DFT results

We ran SevenNet-l3i5 (machine-learned potential) on orthorhombic CaZn₂O₃ (space group Immm) and found that its formation energy per atom is -1.82 eV per atom.
We ran SCAN+rVV10 on trigonal Sr₃Sc₂TiO₉ (space group P3̄m1) (remark: doubtful: it includes the strain energy of another functional's geometry) and found that its formation energy per atom is -3.30 eV per atom.
We ran PET-OMAD-S (machine-learned potential) on tetragonal W₄Al₃ (space group I4/mmm) and found that its formation energy per atom is -0.05 eV per atom.
When rhombohedral In₂S₂Te (space group R3m) is calculated with r2SCAN+D3(BJ), the formation energy per atom is -0.59 eV per atom.
We ran PET-OMat-S (machine-learned potential) on Ru2Sn3Pb (space group Fmm2) and found that its formation energy per atom is -0.02 eV per atom.
We ran PBEsol on monoclinic CuWSe₄ (space group P2/c) and found that its formation energy per atom is -0.12 eV per atom.
We ran r2SCAN on orthorhombic LaNiSn₂ (space group Cmcm) and found that its formation energy per atom is -0.71 eV per atom.
We ran r2SCAN on RuCo3Ge3Si (space group R3) (remark: doubtful: it includes the strain energy of another functional's geometry) and found that its formation energy per atom is -0.18 eV per atom.